hexagonal Ni2SnTe (P-6m2) | DFT (r2SCAN) | interband ε2 at 0.5 eV: 32 | interband ε2 at 0.75 eV: 36 | interband ε2 at 1 eV: 37 | interband ε2 at 1.25 eV: 29 | interband ε2 at 1.5 eV: 21 | interband ε2 at 2 eV: 16
monoclinic ScTa2S6 (C2/m) | r2SCAN+rVV10 | interband ε2 at 3 eV: 7.2 | interband ε2 at 5 eV: 6.2
rhombohedral Ca3Pt7Al2 (R-3m) | DFT (r2SCAN) | interband ε2 at 0.5 eV: 77 | interband ε2 at 0.75 eV: 66 | interband ε2 at 1 eV: 52 | interband ε2 at 1.25 eV: 39 | interband ε2 at 1.5 eV: 25 | interband ε2 at 2 eV: 21
tetragonal Li4Hg (I4/m) | DFT (r2SCAN) | interband ε2 at 3 eV: 3.9 | interband ε2 at 5 eV: 1.6
tetragonal La4IrAg3 (P4/mmm) | DFT (r2SCAN) | interband ε2 at 0.5 eV: 87 | interband ε2 at 0.75 eV: 43 | interband ε2 at 1 eV: 22 | interband ε2 at 1.25 eV: 15 | interband ε2 at 1.5 eV: 12 | interband ε2 at 2 eV: 12
Sr4In3Ga (Pmm2) | DFT (r2SCAN) | interband ε2 at 3 eV: 6.2 | interband ε2 at 5 eV: 4.6
CaLa2YTe4 (P2/m) | r2SCAN+rVV10 | interband ε2 at 3 eV: 2.3 | interband ε2 at 5 eV: 9.2
NiRh4Ga5 (P4/mmm) | DFT (r2SCAN) | interband ε2 at 0.5 eV: 33 | interband ε2 at 0.75 eV: 37 | interband ε2 at 1 eV: 27 | interband ε2 at 1.25 eV: 22 | interband ε2 at 1.5 eV: 18 | interband ε2 at 2 eV: 14
orthorhombic SrZr2Se4 (Cmcm) | r2SCAN+rVV10 | interband ε2 at 0.5 eV: 26 | interband ε2 at 0.75 eV: 10 | interband ε2 at 1 eV: 5.0 | interband ε2 at 1.25 eV: 4.7 | interband ε2 at 1.5 eV: 4.5 | interband ε2 at 2 eV: 6.4
orthorhombic La4Rh3Cu (Pmm2) | DFT (r2SCAN) | interband ε2 at 0.5 eV: 48 | interband ε2 at 0.75 eV: 28 | interband ε2 at 1 eV: 24 | interband ε2 at 1.25 eV: 25 | interband ε2 at 1.5 eV: 25 | interband ε2 at 2 eV: 23
Hf6Sn2P (P-62m) | DFT (r2SCAN) | interband ε2 at 3 eV: 11 | interband ε2 at 5 eV: 8.7
orthorhombic Ir2Cu3Zn3 (Pmmm) | DFT (r2SCAN) | interband ε2 at 3 eV: 15 | interband ε2 at 5 eV: 7.1